Within DFT-r2SCAN, Co5RhPt6 in Immm is found to have a number of electrons in occupied 3d states per Co atom of 7.6, a barycentre of the filled part of the Co 3d band referenced to the Fermi energy of -2.85 eV, a number of electrons in occupied 4d states per Rh atom of 8.3, a barycentre of the filled part of the Rh 4d band referenced to the Fermi energy of -2.77 eV, a number of electrons in occupied 5d states per Pt atom of 9.0 and a barycentre of the filled part of the Pt 5d band referenced to the Fermi energy of -3.75 eV.